Computed values

Q: What does HSE06 + SOC give for hole-type charge carriers in Rb₂Pt(CN)₄ (Imma)?
A: The thermopower S with 1e+18 carriers/cm³ at 600 K is 685 μV K⁻¹, the thermopower S with 1e+19 carriers/cm³ at 600 K is 487 μV K⁻¹, the thermopower S with 1e+20 carriers/cm³ at 600 K is 286 μV K⁻¹ and the thermopower S with 1e+21 carriers/cm³ at 600 K is 70 μV K⁻¹.

Task: estimate the r2SCAN result for Lu₂GeO₅ (P2₁/c).
Answer: rms displacement u_rms of O along [100] at T = 298 K 0.085 Å, b-axis RMS displacement of O at 298 K 0.075 Å and rms displacement of O along c at 298 K 0.087 Å